Compound, Case, Functional, Mean Hf-O bond length between it and the substrate before the kick [Å], pre-kick Hf-F surface-attachment bond length [Å], Bader partial charge on the recoil hafnium atom before it is kicked [e], Mean Bader charge on the bonded F neighbors before the kick [e], Mean Bader charge on the bonded O neighbors before the kick [e]
"hydroxylated monoclinic HfO2(001), with 7.6 bridging OH per nm², then modified (OH replaced by F: 0.9 per nm²)", "recoil ejection of Hf from the surface, Hf launched straight out along the surface normal, 5×Hf-O + 1×Hf-F bonds, 1.75 Å under the highest atom, A = 1.06 nm², T = 0 K", r2SCAN meta-GGA, 2.07, 2.10, 2.60, -0.75, -1.31